First-principles data

- SnAgY2 [P4/mmm]: DFT-PBEsol bulk modulus K 72 GPa
- Ag3Au2 [C2/m]: MACE-MPA-0 (machine-learned potential) bulk modulus K 98 GPa
- MgPbSe2 [P-3m1]: PET-OMAD-S (machine-learned potential) bulk modulus K 54 GPa
- NbTa2W3 [P-3m1]: DFT-PBEsol bulk modulus K 259 GPa
- GaAu2Sr [R-3m]: DFT-PBEsol bulk modulus K 62 GPa
- GaRe3 [Fm-3m]: hybrid DFT (HSE06) bulk modulus K 330 GPa
- GaOsZr [P-62m]: DFT-PBEsol bulk modulus K 205 GPa
- MoTaSi [Ima2]: PET-MAD-S 1.6 (machine-learned potential) bulk modulus K 195 GPa